Calculations on CoNiSi2 (P4/mmm) with GGA-PBE yield a cell length a of 2.800 Å, a lattice parameter c of 5.612 Å, a crystallographic density D_x of 6.558 g/cm3 and an avg. NN distance r_NN of 2.418 Å.